Calculated properties

## amorphous Ga2O3, Ga atom (bonded to 5 O; 3.41 Å from the defect) at interstitial H (charge -1; as a hydroxyl; nearest metals Ga at 2.5 Å, Ga at 2.6 Å, Ga at 2.9 Å, Ga at 3.2 Å and Ga at 3.2 Å)
LAK on r2SCAN geometries results
remark: such values missed their lab check; a learned potential made the glass; it may ionize in a larger cell; metals trap two of the electrons; the sign means little, as η is near 1
gallium-71 quadrupolar coupling C_Q: -11.8 MHz

## amorphous Ga-Zn-O with Ga:Zn = 1:2, Ga atom (bonded to 4 O at 1.83 to 1.87 Å), defect-free, melt-quenched sample 6
r2SCAN with semicore states results
remark: such values missed their lab check; a learned potential made the glass
gallium-71 quadrupolar coupling C_Q: 16.7 MHz